Calculated properties

PtCaSiH in #129 by DFT (r2SCAN) => net moment 0.0 μB/atom